Computed values

second intermediate in the aqueous cleavage of the Si-N bond of SiCl(OH)2-NHSiH3 (a cluster model of nitride with leftover Cl) by H2F3⁻, 3 further explicit waters, etchant at 1 mol/L, associative path; at this point: adduct | ωB97M-V/SMD//B3LYP-D4 | Si-N Wiberg bond order (bond to the leaving group): 0.46 | intrinsic atomic orbital charge on the central Si: 1.80 e | intrinsic atomic orbital charge on the leaving N: -0.95 e | Si-F Wiberg bond order (new bond): 0.58
the first transition state in the aqueous cleavage of the Si-N bond of Si(NH2)2-NH in the ring Si(NH2)2NH(SiH2NH)3 (a cluster model of silicon nitride) by acid hydrolysis with H3O⁺, 3 further explicit waters, etchant at 1 mol/L, associative path; at this point: Si-O forms | ωB97M-V/SMD//B3LYP-D4 | Si-N Wiberg bond order (bond to the leaving group): 0.80 | intrinsic atomic orbital charge on the central Si: 1.73 e | intrinsic atomic orbital charge on the leaving N: -1.18 e | Si-O Wiberg bond order (forming bond): 0.21
second TS in the cleavage of the Si-N bond of Si(NH2)F2-NHSiH3 by OH⁻ with N(CH3)4⁺ in water (cluster model of Si₃N₄), 3 further explicit waters, etchant at 1 mol/L, its parts already together, associative path; at this point: H transfer | ωB97M-V/SMD//B3LYP-D4 | Si-N Wiberg bond order (bond to the leaving group): 0.48 | intrinsic atomic orbital charge on the central Si: 1.88 e | intrinsic atomic orbital charge on the leaving N: -1.05 e
first intermediate in the cleavage of the Si–N bond of the SiCN cluster model SiF3-NHSi(CH3)3 by HF in aqueous solution, 3 further explicit waters, etchant at 1 mol/L, associative path; at this point: adduct | ωB97M-V/SMD//B3LYP-D4 | Si-N Wiberg bond order (bond to the leaving group): 0.71 | intrinsic atomic orbital charge on the central Si: 2.00 e | intrinsic atomic orbital charge on the leaving N: -1.14 e
fourth transition state in the aqueous cleavage of the Si-N bond of Si(OH)3-NHSiH3 (a cluster model of silicon nitride) by F⁻, 4 further explicit waters, etchant at 1 mol/L, associative path; at this point: Si-N breaks | ωB97M-V/SMD//B3LYP-D4 | Si-N Wiberg bond order (bond to the leaving group): 0.21 | intrinsic atomic orbital charge on the central Si: 1.89 e | intrinsic atomic orbital charge on the leaving N: -0.97 e
the fourth intermediate in the aqueous cleavage of the Si-N bond of Si(NH2)2(OH)-N(SiH3)2 (a cluster model of silicon nitride) by H3PO4 with H3O⁺, 3 further explicit waters, etchant at 1 mol/L, its parts already together, associative path; at this point: adduct | ωB97M-V/SMD//B3LYP-D4 | Si-N Wiberg bond order (bond to the leaving group): 0.43 | intrinsic atomic orbital charge on the central Si: 1.76 e | intrinsic atomic orbital charge on the leaving N: -1.07 e
first intermediate in the aqueous cleavage of the Si-N bond of Si(NH2)(OH)2-NHSiH3 (a cluster model of silicon nitride) by HF2⁻ with NH4⁺, 3 further explicit waters, etchant at 1 mol/L, its parts already together, associative path; at this point: adduct | ωB97M-V/SMD//B3LYP-D4 | Si-N Wiberg bond order (bond to the leaving group): 0.76 | intrinsic atomic orbital charge on the central Si: 1.84 e | intrinsic atomic orbital charge on the leaving N: -1.19 e | Si-F Wiberg bond order (new bond): 0.48
third intermediate in the aqueous cleavage of the Si-N bond of Si(NH2)2(OH)-NH2 (a cluster model of silicon nitride) by HF with HCl, 3 further explicit waters, etchant at 1 mol/L, its parts already together, associative path; at this point: adduct | ωB97M-V/SMD//B3LYP-D4 | Si-N Wiberg bond order (bond to the leaving group): 0.56 | intrinsic atomic orbital charge on the central Si: 1.83 e | intrinsic atomic orbital charge on the leaving N: -0.83 e
second intermediate of the Si(NHSiH3)(NH2)2–NH2 cluster (modelling silicon nitride) during aqueous cleavage of its Si–N bond by H3PO4 with H3O⁺, 3 further explicit waters, etchant at 1 mol/L, its parts already together, associative path; at this point: adduct | ωB97M-V/SMD//B3LYP-D4 | Si-N Wiberg bond order (bond to the leaving group): 0.45 | intrinsic atomic orbital charge on the central Si: 1.73 e | intrinsic atomic orbital charge on the leaving N: -0.75 e | Si-O Wiberg bond order (new bond): 0.60
seventh transition state in the aqueous cleavage of the Si-N bond of Si(NHSiH3)2F-NHSiH3 (a cluster model of silicon nitride) by water (helped by H3PO4), 3 further explicit waters, etchant at 1 mol/L, associative path; at this point: Si-N breaks | ωB97M-V/SMD//B3LYP-D4 | Si-N Wiberg bond order (bond to the leaving group): 0.13 | intrinsic atomic orbital charge on the central Si: 1.88 e | intrinsic atomic orbital charge on the leaving N: -1.01 e
third transition state for Si–N bond cleavage by aqueous NH3 in the silicon nitride cluster model Si(NHSiH3)3-NH2, 3 further explicit waters, etchant at 1 mol/L, associative path; at this point: Si-N forms | ωB97M-V/SMD//B3LYP-D4 | Si-N Wiberg bond order (bond to the leaving group): 0.41 | intrinsic atomic orbital charge on the central Si: 1.70 e | intrinsic atomic orbital charge on the leaving N: -0.74 e | Si-N Wiberg bond order (forming bond): 0.12
first transition state of HF-mediated Si-N bond cleavage in Si(NHSiH3)2(NH2)-NHSiH3 (silicon nitride cluster) with HCl present, in water, 3 further explicit waters, etchant at 1 mol/L, its parts already together, associative path; at this point: Si-F forms and H transfer | ωB97M-V/SMD//B3LYP-D4 | Si-N Wiberg bond order (bond to the leaving group): 0.81 | intrinsic atomic orbital charge on the central Si: 1.75 e | intrinsic atomic orbital charge on the leaving N: -1.17 e | Si-F Wiberg bond order (forming bond): 0.11